formula & space group & theory & formation energy from the elements [eV/atom] \\
\hline
LuHfNi$_{2}$Ga$_{4}$ & Amm2 & MACE-MPA-0 (machine-learned potential) & -0.60 \\